With a collision-limit estimate on ωB97M-V//PBE0-D3(BJ), we obtain for the gas-phase reaction Ir(dmamp)3 → Ir(dmamp)2 + dmamp (dmamp: 1-dimethylamino-2-methyl-2-propoxo) (remark: not checked against measurements; the functionals disagree widely) a log10 of an upper bound on the high-pressure rate constant in s⁻¹ (200 °C) of -1.0, a log10 of an upper bound on the high-pressure rate constant in s⁻¹ (300 °C) of 3.2 and a log10 of an upper bound on the high-pressure rate constant in s⁻¹ (400 °C) of 6.1.
With a collision-limit estimate on PBE0-D3(BJ), we obtain for the gas-phase reaction TaCl5(thf) → TaCl5 + THF (thf: tetrahydrofuran) (remark: not checked against measurements) a log10 of an upper bound on the high-pressure rate constant in s⁻¹ (200 °C) of 8.3, a log10 of an upper bound on the high-pressure rate constant in s⁻¹ (300 °C) of 10.1 and a log10 of an upper bound on the high-pressure rate constant in s⁻¹ (400 °C) of 11.3.
With a collision-limit estimate on r2SCAN-D4//PBE0-D3(BJ), we obtain for the gas-phase reaction MoCl5(AsH3) → MoCl5 + AsH3 (remark: not checked against measurements) a log10 of an upper bound on the high-pressure rate constant in s⁻¹ (200 °C) of 12.6.
Calculations on the gas-phase reaction SiH2(NHtBu)2 → SiH(NHtBu)2 + H with a collision-limit estimate on r2SCAN-D4//PBE0-D3(BJ) (remark: not checked against measurements) yield a log10 of an upper bound on the high-pressure rate constant in s⁻¹ (200 °C) of -23.9, a log10 of an upper bound on the high-pressure rate constant in s⁻¹ (300 °C) of -16.7 and a log10 of an upper bound on the high-pressure rate constant in s⁻¹ (400 °C) of -11.7.
With a collision-limit estimate on ωB97M-V//PBE0-D3(BJ), we obtain for the gas-phase reaction SnH3Et → SnH3 + Et (remark: not checked against measurements) a log10 of an upper bound on the high-pressure rate constant in s⁻¹ (200 °C) of -10.7, a log10 of an upper bound on the high-pressure rate constant in s⁻¹ (300 °C) of -5.6 and a log10 of an upper bound on the high-pressure rate constant in s⁻¹ (400 °C) of -2.0.
With a collision-limit estimate on ωB97M(2)//PBE0-D3(BJ), we obtain for the gas-phase reaction AlCl2(OAc) → AlCl2 + OAc (remark: not checked against measurements) a log10 of an upper bound on the high-pressure rate constant in s⁻¹ (200 °C) of -43.7, a log10 of an upper bound on the high-pressure rate constant in s⁻¹ (300 °C) of -32.7 and a log10 of an upper bound on the high-pressure rate constant in s⁻¹ (400 °C) of -24.9.
Calculations on the gas-phase reaction MnCp2 → MnCp + Cp with a collision-limit estimate on CCSD(T)//PBE0-D3(BJ) (remark: not checked against measurements; a ground state's spin is unsure) yield a log10 of an upper bound on the high-pressure rate constant in s⁻¹ (200 °C) of -14.6, a log10 of an upper bound on the high-pressure rate constant in s⁻¹ (300 °C) of -8.8 and a log10 of an upper bound on the high-pressure rate constant in s⁻¹ (400 °C) of -4.8.
Calculations on the gas-phase reaction BMe2(OEt) → BMe(OEt) + Me with a collision-limit estimate on r2SCAN-D4//PBE0-D3(BJ) (remark: not checked against measurements) yield a log10 of an upper bound on the high-pressure rate constant in s⁻¹ (200 °C) of -24.8, a log10 of an upper bound on the high-pressure rate constant in s⁻¹ (300 °C) of -17.2 and a log10 of an upper bound on the high-pressure rate constant in s⁻¹ (400 °C) of -11.8.
Calculations on the gas-phase reaction TeMe(NH2) → TeMe + NH2 with a collision-limit estimate on CCSD(T)//PBE0-D3(BJ) (remark: not checked against measurements; spin-orbit coupling is treated only roughly) yield a log10 of an upper bound on the high-pressure rate constant in s⁻¹ (200 °C) of -6.3, a log10 of an upper bound on the high-pressure rate constant in s⁻¹ (300 °C) of -2.1 and a log10 of an upper bound on the high-pressure rate constant in s⁻¹ (400 °C) of 0.8.
Calculations on the gas-phase reaction Cr(CO)5(NH3) → Cr(CO)4(NH3) + CO with a collision-limit estimate on ωB97M(2)//PBE0-D3(BJ) (remark: not checked against measurements) yield a log10 of an upper bound on the high-pressure rate constant in s⁻¹ (200 °C) of 1.8, a log10 of an upper bound on the high-pressure rate constant in s⁻¹ (300 °C) of 4.8 and a log10 of an upper bound on the high-pressure rate constant in s⁻¹ (400 °C) of 6.9.
Calculations on the gas-phase reaction MnEt(CO)5 → MnEt(CO)4 + CO with a collision-limit estimate on r2SCAN-D4//PBE0-D3(BJ) (remark: not checked against measurements) yield a log10 of an upper bound on the high-pressure rate constant in s⁻¹ (200 °C) of 5.4, a log10 of an upper bound on the high-pressure rate constant in s⁻¹ (300 °C) of 7.5 and a log10 of an upper bound on the high-pressure rate constant in s⁻¹ (400 °C) of 9.0.
Calculations on the gas-phase reaction SiH2Cl2 → SiHCl2 + H with a collision-limit estimate on ωB97M-V//PBE0-D3(BJ) (remark: not checked against measurements) yield a log10 of an upper bound on the high-pressure rate constant in s⁻¹ (200 °C) of -25.4, a log10 of an upper bound on the high-pressure rate constant in s⁻¹ (300 °C) of -18.0 and a log10 of an upper bound on the high-pressure rate constant in s⁻¹ (400 °C) of -12.7.
With a collision-limit estimate on PBE0-D3(BJ), we obtain for the gas-phase reaction Hf(NH2)4 → Hf(NH2)3 + NH2 (remark: not checked against measurements) a log10 of an upper bound on the high-pressure rate constant in s⁻¹ (200 °C) of -28.8, a log10 of an upper bound on the high-pressure rate constant in s⁻¹ (300 °C) of -20.7 and a log10 of an upper bound on the high-pressure rate constant in s⁻¹ (400 °C) of -15.0.
With a collision-limit estimate on PBE0-D3(BJ), we obtain for the gas-phase reaction WOCl4(OH2) → WOCl4 + H2O (remark: not checked against measurements) a log10 of an upper bound on the high-pressure rate constant in s⁻¹ (200 °C) of 10.7, a log10 of an upper bound on the high-pressure rate constant in s⁻¹ (300 °C) of 11.6 and a log10 of an upper bound on the high-pressure rate constant in s⁻¹ (400 °C) of 12.3.
Calculations on the gas-phase reaction InEt3 → InEt2 + Et with a collision-limit estimate on ωB97M(2)//PBE0-D3(BJ) (remark: not checked against measurements) yield a log10 of an upper bound on the high-pressure rate constant in s⁻¹ (200 °C) of -7.0, a log10 of an upper bound on the high-pressure rate constant in s⁻¹ (300 °C) of -2.3 and a log10 of an upper bound on the high-pressure rate constant in s⁻¹ (400 °C) of 1.0.
With a collision-limit estimate on ωB97M-V//PBE0-D3(BJ), we obtain for the gas-phase reaction Si(SiH3)(NMe2)3 → Si(NMe2)3 + SiH3 (remark: not checked against measurements) a log10 of an upper bound on the high-pressure rate constant in s⁻¹ (200 °C) of -17.7, a log10 of an upper bound on the high-pressure rate constant in s⁻¹ (300 °C) of -11.4 and a log10 of an upper bound on the high-pressure rate constant in s⁻¹ (400 °C) of -7.0.
With a collision-limit estimate on PBE0-D3(BJ), we obtain for the gas-phase reaction NbCl4(SH) → NbCl4 + SH (remark: not checked against measurements) a log10 of an upper bound on the high-pressure rate constant in s⁻¹ (200 °C) of -5.5, a log10 of an upper bound on the high-pressure rate constant in s⁻¹ (300 °C) of -1.4 and a log10 of an upper bound on the high-pressure rate constant in s⁻¹ (400 °C) of 1.4.
With a collision-limit estimate on r2SCAN-D4//PBE0-D3(BJ), we obtain for the gas-phase reaction MoCl5(OMe) → MoCl5 + OMe (remark: not checked against measurements) a log10 of an upper bound on the high-pressure rate constant in s⁻¹ (200 °C) of -4.1, a log10 of an upper bound on the high-pressure rate constant in s⁻¹ (300 °C) of -0.1 and a log10 of an upper bound on the high-pressure rate constant in s⁻¹ (400 °C) of 2.7.
With a collision-limit estimate on r2SCAN-D4//PBE0-D3(BJ), we obtain for the gas-phase reaction MgCpCl → MgCp + Cl (remark: not checked against measurements) a log10 of an upper bound on the high-pressure rate constant in s⁻¹ (200 °C) of -35.3, a log10 of an upper bound on the high-pressure rate constant in s⁻¹ (300 °C) of -26.2 and a log10 of an upper bound on the high-pressure rate constant in s⁻¹ (400 °C) of -19.8.
Calculations on the gas-phase reaction GaH3(SMe2) → GaH3 + Me2S with a collision-limit estimate on ωB97M-V//PBE0-D3(BJ) (remark: not checked against measurements) yield a log10 of an upper bound on the high-pressure rate constant in s⁻¹ (200 °C) of 8.9, a log10 of an upper bound on the high-pressure rate constant in s⁻¹ (300 °C) of 10.2 and a log10 of an upper bound on the high-pressure rate constant in s⁻¹ (400 °C) of 11.1.
Calculations on the gas-phase reaction GaMe(NH2)2 → Ga(NH2)2 + Me with a collision-limit estimate on ωB97M(2)//PBE0-D3(BJ) (remark: not checked against measurements; a structure keeps a stray imaginary mode) yield a log10 of an upper bound on the high-pressure rate constant in s⁻¹ (200 °C) of -19.5, a log10 of an upper bound on the high-pressure rate constant in s⁻¹ (300 °C) of -13.0 and a log10 of an upper bound on the high-pressure rate constant in s⁻¹ (400 °C) of -8.5.
With a collision-limit estimate on CCSD(T)//PBE0-D3(BJ), we obtain for the gas-phase reaction WOF4(SMe2) → WOF4 + Me2S (remark: not checked against measurements) a log10 of an upper bound on the high-pressure rate constant in s⁻¹ (200 °C) of 9.0, a log10 of an upper bound on the high-pressure rate constant in s⁻¹ (300 °C) of 10.5 and a log10 of an upper bound on the high-pressure rate constant in s⁻¹ (400 °C) of 11.6.
With a collision-limit estimate on CCSD(T)//PBE0-D3(BJ), we obtain for the gas-phase reaction TaCl5(OH2) → TaCl5 + H2O (remark: not checked against measurements) a log10 of an upper bound on the high-pressure rate constant in s⁻¹ (200 °C) of 8.9, a log10 of an upper bound on the high-pressure rate constant in s⁻¹ (300 °C) of 10.2 and a log10 of an upper bound on the high-pressure rate constant in s⁻¹ (400 °C) of 11.1.
With a collision-limit estimate on CCSD(T)//PBE0-D3(BJ), we obtain for the gas-phase reaction ZnMe(NSi2H6) → ZnMe + NSi2H6 (NSi2H6: disilylamido) (remark: not checked against measurements) a log10 of an upper bound on the high-pressure rate constant in s⁻¹ (200 °C) of -27.7, a log10 of an upper bound on the high-pressure rate constant in s⁻¹ (300 °C) of -19.6 and a log10 of an upper bound on the high-pressure rate constant in s⁻¹ (400 °C) of -13.9.